Calculated properties

[PBEsol] rhombohedral Sn6AuPd8 (No. 148) (remark: without LO-TO splitting): highest-frequency Γ mode without LO–TO splitting = 194 cm-1